| crystal | space group | system | method | remark | result | experiment |
|---|---|---|---|---|---|---|
| ordered InTe0.5Se0.5 | P4/mmm, No. 123 | (110)-oriented surface, 9.2 Å slab | AM05 | - | work function 4.3 eV | - |
| ordered InP0.5As0.5 | Pm, No. 6 | neutral arsenic-on-indium antisite (As(In)) (site 6 of 6), 24-atom supercell, referenced to the pure elements | SevenNet-0+D3(BJ) (machine-learned potential) | - | formation energy 0.9 eV | - |
| Sc5InN6 | C2/m, No. 12 | (100)-oriented surface, 6.8 Å slab | DFT-PBEsol | - | surface energy 1.4 J/m² | - |
| CaTiO3 | R-3, No. 148 | - | r²SCAN+rVV10 | doubtful | hole mass (harmonic mean over directions) 2.033 m_e | - |
| hexagonal WC | P-6m2 | N substituting for C, 1 in 18 | PET-OMat-S (machine-learned potential) | - | substitution energy -0.9 eV | - |
| rock-salt AgCl | Fm-3m, No. 225 | (001)-oriented surface, 10.9 Å slab | DFT-PBE | - | calculated band gap 1.1 eV | bulk AgCl (Fm-3m): band gap = 3.2 eV (298 K) |
| 2H-SiC | P63mc | (10-10) surface, 8.0 Å film, hydrogen-capped | PBE0@PBE | - | calculated band gap 4.6 eV | bulk SiC (2H, P63mc): band gap = 3.3 eV (298 K, indirect, approximate) |
| YSi2TaO8 | I-4, No. 82 | - | DFT-PBEsol | - | static dielectric constant 16 | - |
| NbMo | Pm-3m | (110) surface, 9.1 Å film | DFT-PBE | - | density of states within about 0.2 eV of the Fermi level 0.891 states/eV per atom | - |
| ordered Hf0.5Ti0.5Si | Pmn2_1, No. 31 | (100)-oriented surface, 5.5 Å slab | PW91 | doubtful: it includes the strain energy of another functional's geometry | surface energy 1.8 J/m² | - |
| ordered In0.5Al0.5N | P3m1, No. 156 | neutral vacant aluminum site (Va(Al)), 36-atom simulation cell | mBJ | - | calculated gap between filled and empty levels 0.402 eV | - |
| FeAl | Pm-3m, No. 221 | (110)-oriented surface, 10.1 Å slab | DFT-PBEsol | - | surface energy 2.3 J/m² | - |